formula	space group	functional	calculated bandgap energy [eV]
rhombohedral MgHgSn2(SO4)6	R3	r2SCANh	4.46
CaHf(BO3)2	R-3	HSE06	6.99